Hg2Cd3Se3Te2 (space group Cm)
functional: DFT-PBEsol
formation energy per atom: -0.35 eV/atom

Ni3PdTi2HfAs4 (space group Pm)
functional: DFT-PBEsol
formation energy per atom: -0.77 eV/atom

La6FeCoC8 (space group P-1)
functional: AM05
remark: doubtful: it includes the strain energy of another functional's geometry
formation energy per atom: -0.16 eV/atom

Bi4CaSrBa2Ag4 (space group C2/m)
functional: PBEsol+D3
remark: doubtful: it includes the strain energy of another functional's geometry
formation energy per atom: -0.65 eV/atom

PbSnCu4S4Se2 (space group Cm)
functional: BEEF-vdW
remark: doubtful: it includes the strain energy of another functional's geometry
formation energy per atom: -0.29 eV/atom

PdPt5S12 (space group C2/m)
functional: PET-MAD-S 1.6 (machine-learned potential)
remark: doubtful: it includes the strain energy of another functional's geometry
formation energy per atom: -0.46 eV/atom

FeCs3S4 (space group I4/mmm)
functional: DFT-HSE06
remark: not the ground state
formation energy per atom: -0.71 eV/atom

CSe2 (space group Cmce)
functional: DFT-r2SCAN
remark: doubtful: it includes the strain energy of another functional's geometry
formation energy per atom: 0.63 eV/atom

Ru3Ti (space group Pm-3m)
functional: DFT-r2SCAN
formation energy per atom: -0.21 eV/atom

Pb5Si4C3 (space group Pm)
functional: DFT-r2SCAN
formation energy per atom: 0.65 eV/atom

Ti7Te (space group Fm-3m)
functional: DFT-PBEsol
formation energy per atom: -0.16 eV/atom

HfTiIr4Zn2 (space group I-4m2)
functional: OFR2
remark: doubtful: it includes the strain energy of another functional's geometry
formation energy per atom: -0.66 eV/atom

LaYBi2 (space group P4/mmm)
functional: DFT-r2SCAN
formation energy per atom: -1.20 eV/atom

Lu6P3As2Bi (space group C2/m)
functional: DFT-PBEsol
formation energy per atom: -1.37 eV/atom

Co4Ge (space group C2/c), spin-polarized, FM
functional: DFT-r2SCAN
formation energy per atom: 0.05 eV/atom

ZnCd4Se3STe (space group C2), ordered C2 structure with 40% unlike-atom pairs
functional: DFT-PBEsol
remark: doubtful: it relaxed to a cell whose proportions differ from the given one's by over 8%
formation energy per atom: -0.53 eV/atom

VZr5C6 (space group C2/m)
functional: DFT-PBEsol
remark: doubtful: two programs disagree under PBEsol
formation energy per atom: -0.79 eV/atom

Pd2YSb (space group P63/mmc)
functional: DFT-r2SCAN
formation energy per atom: -0.96 eV/atom

Ir4Cu5Al3 (space group P3m1)
functional: SOGGA
remark: doubtful: it includes the strain energy of another functional's geometry
formation energy per atom: -0.21 eV/atom

OsLiP2O6 (space group R3m)
functional: DFT-PBEsol
formation energy per atom: -1.35 eV/atom

Al4PtNiIr4Mn2Zr4 (space group I-42m)
functional: DFT-PBEsol
formation energy per atom: -0.74 eV/atom

Pt4CuAl5 (space group P4/mmm)
functional: DFT-r2SCAN
formation energy per atom: -0.86 eV/atom

Al7Mn2 (space group C2/m)
functional: DFT-r2SCAN
formation energy per atom: -0.17 eV/atom

WMoV2S8 (space group Pmm2)
functional: rVV10
formation energy per atom: -0.94 eV/atom